Simulation summary

HISS run on oxygen vacancy with an added chlorine atom near the interface of orthorhombic HfO2(100) deposited on amorphous SiO2, 0.7 Å from interface 1, on the orthorhombic HfO2 side (remark: one site in one model; a metastable level in HSE06; the same calculation in HSE06 missed its lab check) finished: ε(+1/0) − E_VBM (orthorhombic HfO2) = 6.37 eV, ε(0/-1) − E_VBM (orthorhombic HfO2) = 6.19 eV